Simulation summary

- a shorted capacitor of polar (Pca21) Hf0.5Zr0.5O2 (001) between W(110) electrodes, 8 cation planes thick, ordered alloy, bcc W strained to fit the film, abrupt single-domain model, polarization counted from cubic fluorite, with 1/2 O added and 1/2 H added for each outermost cation at its top interface, polarized toward the top interface: RPBE on r2SCAN+rVV10 geometries (remark: not checked against measurements) out-of-plane electric field in the film (negative if it opposes the polarization) 0.5 MV/cm
- zinc-blende AlAs (F-43m), S on As's site: HSE06 + a hydrogenic model with r2SCAN's band mass (remark: this method missed its lab check) transition level above valence band (+1/0) 2.05 eV, transition level below conduction band (+1/0) 0.04 eV
- amorphous multicomponent oxide with In, Ga and Zn cations in a mole ratio of 2:2:1, O atom (bonded to 2 In, 1 Ga and 1 Zn; 2.77 Å from the defect) at interstitial H (charge -1; as H on metal; nearest metals In at 1.7 Å, Ga at 2.5 Å, Ga at 2.6 Å, Zn at 3.2 Å and Ga at 3.3 Å): LAK on r2SCAN geometries (remark: such values missed their lab check; a learned potential made the glass; usually not the lowest form at this charge; includes a lasting rearrangement of the glass) quadrupole coupling C_Q of ¹⁷O 5.89 MHz
- reaction Ru(EtCp)(dmpd)* → Ru(cyclo[C(CHCH3)CHCHCHCH])(dmpd)* + H* on Ru(0001) precovered with 7.5 NH per nm², 1.59 nm² cell, dmpd: 2,4-dimethylpentadienyl: harmonic transition-state theory on rev-vdW-DF2 (remark: this method missed its lab check on clean surfaces' barriers; may be too fast, as any rise to the separated fragments isn't counted) log10 of the forward rate constant in s⁻¹ (200 °C) 4.8, log10 of the forward rate constant in s⁻¹ (300 °C) 6.1, log10 of the forward rate constant in s⁻¹ (400 °C) 7.0
- gas-phase DI channel e⁻ + POBr2 → 2e⁻ + PBr2⁺ + O: CCSD(T)//ωB97X-D3(BJ) (remark: not checked against measurements) thermochemical threshold energy at 0 K 13.21 eV
- gas-phase dissociative electron attachment e⁻ + InMeF → InF + CH3⁻: CCSD(T)//ωB97X-D3(BJ) (remark: not checked against measurements) thermochemical threshold energy at 0 K 0.38 eV
- amorphous In-Ga-Zn oxide (In:Ga:Zn = 1:3:2), Zn atom (neighbours O at 1.94, 1.95 and 2.14 Å; H at 1.67 Å; nearest metal Ga at 3.02 Å; 1.67 Å from the defect) at an O vacancy holding one H (charge +1; as H on metal; the missing O was bonded to 1 In, 1 Ga and 2 Zn; nearest metals Ga at 1.8 Å, Zn at 1.9 Å, In at 2.4 Å, Zn at 2.6 Å and Ga at 3.6 Å): HSE06 ΔSCF on r2SCAN geometries (remark: not checked against measurements; a learned potential made the glass; without the cell's charged background, about 0.2 eV higher per unit of positive charge) core-level Zn 2p binding-energy shift (relative to its element's mean in the defect-free film) 0.31 eV
- gaseous BH2(OtBu), name: (tert-butoxy)borane: B2GP-PLYP-D3(BJ)//ωB97X-D3(BJ) (remark: not checked against measurements) vertical ionization energy 10.59 eV, adiabatic ionization energy 9.81 eV
- coincidence interface of Mo(110) with TiN(001), matched at 12:10 surface cells, rotated by 26.2°, TiN strained by -1.9% and -4.1%: PBEsol (remark: the same calculation in r2SCAN missed its lab check; an idealized interface; the partner is strained, as a thick film wouldn't be) work of adhesion 2.42 J/m², work of separation (each face keeping its interfacial atoms) 3.19 J/m²
- aqueous-phase conversion of [TiF5(H2O)]²⁻ to [TiF6]³⁻ by uptake of F⁻ and loss of H2O: ωB97M-V/SMD//B3LYP-D4 with no outer waters (remark: this method missed its lab check; the method's mean absolute error on like measurements is 8.1 log units) log10 of the binding constant at 25 °C 6.4, standard Gibbs energy of reaction at 25 °C -36.6 kJ/mol
- reaction RhCp(CO)* → Rh(CO)* + (Cp)* on Rh(211): harmonic transition-state theory on rev-vdW-DF2 (remark: this method missed its lab check on barriers; the saddle has no imaginary mode on a rigid slab) log10 of the forward rate constant in s⁻¹ (200 °C) 9.8, log10 of the forward rate constant in s⁻¹ (300 °C) 10.3, log10 of the forward rate constant in s⁻¹ (400 °C) 10.7, log10 of the backward rate constant in s⁻¹ (300 °C, per site at unit coverages) 10.1
- one silver atom incorporated on the silicon sublattice in the outermost plane of the silicon-terminated (011) face of IrSi, axes b < a < c: r2SCAN+rVV10 on rescaled rev-vdW-DF2 geometries (remark: the same calculation in rev-vdW-DF2 missed its lab check on pure metals; reference state: a whole plane shifted sideways, so it may depend on the slab's size) segregation energy (from the like site 4.5 Å deep, negative if this site is favored) -1.80 eV
- β-Si3N4(0001) surface with 6.0 OH groups and 6.0 NH groups per nm², etch step (*N)SiF3 + HCl(g) → *NH + SiClF3(g) (HCl breaking the last Si-N back bond; once the site has reacted with 2 HF), 1.50 nm² cell: HSE06-D3(BJ)//r2SCAN+rVV10 with a ωB97M-V cluster correction (remark: not checked against measurements; the reference surface relaxed to a lower form; the surface is metastable, as it has a lower form) adsorption energy before reaction (negative if bound) -0.43 eV, reaction energy (from the separated reactants to the separated products) -0.16 eV, reaction energy (from the separated reactants to the adsorbed products, before desorption) -0.47 eV, desorption energy of the gaseous product 0.31 eV
- isolated neutral Be–Tc atom pair, lowest electronic state found, head-on collision, by centre-of-mass energy: scalar-relativistic ωB97M-V (remark: not checked against measurements) distance of closest approach (at 1000 eV) 0.3539 Å, distance of closest approach (at 3000 eV) 0.2133 Å
- gas-phase ion-pair formation e⁻ + Ir(acac)(C4H6) → Ir(acac)⁻ + 1,3-C4H6⁺ + e⁻, acac: acetylacetonato, ligand: butadiene: ωB97M-V//ωB97X-D3(BJ) (remark: not checked against measurements; a ground state's spin is unsure) thermochemical threshold energy at 0 K 12.13 eV
- an extra In atom in hydrogenated amorphous carbon (a-C:H) with 36% H, charge +1, mean over cells: r2SCAN+rVV10 on r2SCAN geometries (remark: not checked against measurements; the glass is a bond-switching model) barrier to migrate 10 Å from its lowest site 1.75 eV
- m-HfO2, N_{O}-N_{O} pair, charge -1, spin 1/2, on the O site with 4 Hf at a mean 2.20 Å and the O site with 4 Hf at a mean 2.20 Å, about Ci symmetry: HSE06 (remark: this charge is never the stable one) net spin on all the Hf atoms 0.04 electrons, net spin on all the N atoms 0.85 electrons, net spin on all the O atoms 0.10 electrons
- gas-phase dissociative ionization e⁻ + Ga(C5Me5)Me2 → GaMe2 + C5Me5⁺ + 2 e⁻: r2SCAN-D4//ωB97X-D3(BJ) (remark: not checked against measurements) thermochemical threshold energy at 0 K 9.12 eV
- NiSi2 (Fm-3m), self-supporting film (orientation (111), thickness 4.97 nm), 48 atomic layers, both faces Si-terminated and cut 0.78 Å above the next Ni layer, 300 K, current along [1-21]: RPBE on rescaled r2SCAN geometries (remark: not checked against measurements) ballistic conductance per width 33.0 G₀/nm, ballistic conductance per cross-sectional area 0.505 ×10¹⁵ S/m², ratio to the bulk's ballistic conductance per area 0.814, ratio to the bulk's conductivity (at the same constant relaxation time) 0.661
- InGaZnO4 (amorphous, quench rate = 3 K/ps), O atom (bonded to 1 Ga and 3 Zn; 2.31 Å from the defect) at an O vacancy (charge +2; the missing O was bonded to 1 In, 1 Ga and 2 Zn; nearest metals Zn at 2.1 Å, Zn at 2.2 Å, Ga at 2.2 Å, In at 2.3 Å and Ga at 2.9 Å): HSE06 on r2SCAN geometries (remark: such values missed their lab check; a learned potential made the glass) quadrupole coupling C_Q of ¹⁷O 3.48 MHz
- gaseous Mo(iPrCp)2, name: bis(isopropylcyclopentadienyl)molybdenum: ωB97X-D3(BJ) zero-point energy 9.229 eV
- zinc-blende SiGe (F-43m), C on Si's site next to a vacancy of Si, an ordered alloy, charge -1, spin 1/2, about Cs symmetry, nucleus: Ge with 3 Si at 2.41 to 2.44 Å, with the most spin, mean of 2 alike: PBEsol on HSE06 geometries (remark: the ground state is unsure; may be spin-contaminated) net spin on the atom (in its Voronoi cell) 0.170 electrons
- EI fragmentation GaH3(NH3) + e⁻ → [NH3]⁺ + GaH3 + 2e⁻ (gas phase): r2SCAN-D4//ωB97X-D3(BJ) (remark: not checked against measurements) thermochemical threshold energy at 0 K 10.82 eV
- gas-phase dissociation Nb(NtBu)F3 → NbF3 + NtBu: PBE0-D3(BJ)//ωB97X-D3(BJ) (remark: not checked against measurements; a ground state's spin is unsure) bond dissociation energy at 0 K 5.52 eV